With Boltzmann equation in PET-MAD, on a structure that the potential relaxed and DFT didn't, we obtain for CsTlZrSe3 (cesium thallium zirconium selenide) (P21/c) (temperature: 300) a mean lattice thermal conductivity at 300 K by the Boltzmann equation in a learned potential of 0.46 W/(m K), a lattice thermal conductivity in its best direction at 300 K by the Boltzmann equation in a learned potential of 0.98 W/(m K), a lattice thermal conductivity in its worst direction at 300 K by the Boltzmann equation in a learned potential of 0.20 W/(m K), a ratio of the best direction's lattice thermal conductivity to the worst's at 300 K by the Boltzmann equation in a learned potential of 4.88, a mean lattice thermal conductivity with one isotope of each element at 300 K by the Boltzmann equation in a learned potential of 0.47 W/(m K) and a mean width of the phonons, as a share of their frequency, at 300 K by the Boltzmann equation in a learned potential of 7.30 %.
With Boltzmann equation in PET-MAD, on a structure that the potential relaxed and DFT didn't, we obtain for MgZn2O3 (magnesium zinc oxide) (P3m1) (temperature: 300) a mean lattice thermal conductivity at 300 K by the Boltzmann equation in a learned potential of 37.06 W/(m K), a lattice thermal conductivity in its best direction at 300 K by the Boltzmann equation in a learned potential of 41.06 W/(m K), a lattice thermal conductivity in its worst direction at 300 K by the Boltzmann equation in a learned potential of 29.07 W/(m K), a ratio of the best direction's lattice thermal conductivity to the worst's at 300 K by the Boltzmann equation in a learned potential of 1.41, a mean lattice thermal conductivity with one isotope of each element at 300 K by the Boltzmann equation in a learned potential of 40.32 W/(m K) and a mean width of the phonons, as a share of their frequency, at 300 K by the Boltzmann equation in a learned potential of 0.80 %.
Calculations on VPO5 (Pnma) (temperature: 300) with Boltzmann equation in PET-MAD, on a structure that the potential relaxed and DFT didn't yield a mean lattice thermal conductivity at 300 K by the Boltzmann equation in a learned potential of 3.92 W/(m K), a lattice thermal conductivity in its best direction at 300 K by the Boltzmann equation in a learned potential of 6.40 W/(m K), a lattice thermal conductivity in its worst direction at 300 K by the Boltzmann equation in a learned potential of 2.49 W/(m K), a ratio of the best direction's lattice thermal conductivity to the worst's at 300 K by the Boltzmann equation in a learned potential of 2.58, a mean lattice thermal conductivity with one isotope of each element at 300 K by the Boltzmann equation in a learned potential of 3.92 W/(m K) and a mean width of the phonons, as a share of their frequency, at 300 K by the Boltzmann equation in a learned potential of 2.20 %.
With Boltzmann equation in PET-MAD, on a structure that the potential relaxed and DFT didn't, we obtain for ZnBe2O3 (zinc beryllium oxide) (Cmc21) (temperature: 300) a mean lattice thermal conductivity at 300 K by the Boltzmann equation in a learned potential of 28.66 W/(m K), a lattice thermal conductivity in its best direction at 300 K by the Boltzmann equation in a learned potential of 31.13 W/(m K), a lattice thermal conductivity in its worst direction at 300 K by the Boltzmann equation in a learned potential of 24.04 W/(m K), a ratio of the best direction's lattice thermal conductivity to the worst's at 300 K by the Boltzmann equation in a learned potential of 1.30, a mean lattice thermal conductivity with one isotope of each element at 300 K by the Boltzmann equation in a learned potential of 30.06 W/(m K) and a mean width of the phonons, as a share of their frequency, at 300 K by the Boltzmann equation in a learned potential of 0.82 %.